ωB97X-D3(BJ) predicts that gaseous V(OH)2⁻ (triplet, anion of: dihydroxovanadium) (remark: a ground state's spin is unsure) has a r(V-O) (center to ligand) of 1.812 Å and an O–V–O interatomic angle of 179 °.

PBE0-D3(BJ) predicts that gaseous VOF3 has a d(V-O), centre to ligand of 1.541 Å, a d(V-F), centre to ligand of 1.713 Å, an IAO atomic charge at the V center of 1.70 e and a Bader charge of the central V atom of 2.41 e.

ωB97X-D3(BJ) predicts that gaseous V(OiPr)2⁻ (triplet, anion of: diisopropoxovanadium) has a r(V-O) (center to ligand) of 1.808 Å and an O–V–O interatomic angle of 179 °.

ωB97X-D3(BJ) predicts that gaseous V(O)H3⁺ (doublet, rearranged, cation of: trihydridooxovanadium) (remark: lacks the spin-orbit correction) has a V–O interatomic distance of 1.727 Å and a shortest V–H distance of 1.985 Å.